DFT results

Compound & Space group & Case & Functional & Remark & Ionization energy [eV] & measured \\
\hline
InAlP2 & P3m1 & (11-20) surface, 14.0 Å film & DFT-r2SCAN & - & 5.5 & - \\
4H-tin disulfide & - & isolated sheet, 1L nanosheet & HSEsol & - & 7.4 & SnS2 (P-3m1): ionisation energy = 6.44 eV (single crystal, 300 K, slight surface contamination, possible band bending, XPS) \\
Na2Ag3Cl5(010) surface & C2/m & d_slab = 7.9 Å & DFT-r2SCAN & - & 5.5 & - \\
ordered Al0.5Ga0.5Te & - & isolated sheet & PBEsol+D3(BJ) & - & 4.9 & - \\
ordered Sc0.8Al0.2N(110) surface & I4/m & d_slab = 4.9 Å & DFT-PBEsol & - & 3.4 & - \\
zinc-blende gallium phosphide(110) surface & F-43m & d_slab = 5.8 Å & DFT-r2SCAN & - & 5.6 & ionisation energy = 5.98 eV (single crystal, (110) face, 1x1 surface) \\
KO3Cl & - & (010) surface slab, around 11 angstroms thick, outermost oxygen swapped out for sulfur & DFT (LDA) & - & 6.3 & - \\
ordered Sn0.5Si0.5O2(110) surface & C2221 & d_slab = 5.3 Å & revPBE+D3(BJ) & - & 8.4 & - \\
strontium magnesium tungstate (Sr2MgWO6) & I4/m & (100) slab, d_slab = 5.6 Å & DFT-PBE & - & 4.9 & - \\
Ge3Si & P3m1 & (11-20) surface, 10.0 Å film, hydrogen-capped & DFT-r2SCAN & - & 4.7 & - \\
orthorhombic bismuth selenide(001) surface & Pnma & d_slab = 5.7 Å & HSE06@PBE & - & 5.6 & - \\
Bi2S2Se & - & isolated sheet & DFT-PBEsol & doubtful & 6.0 & - \\
BiSbSeTe2 & C2/m & isolated sheet, 1L nanosheet & PBE+D3(BJ) & - & 5.1 & - \\
In3GaAlP5 & Imm2 & (010) surface, 8.1 Å film & DFT-r2SCAN & - & 5.5 & - \\
WSeTe & P63mc & isolated sheet, 1L nanosheet & DFT-HSE06 & doubtful & 5.7 & - \\
Al3PAs2 & P3m1 & (11-20) surface, 8.0 Å film & optB88-vdW & - & 5.7 & - \\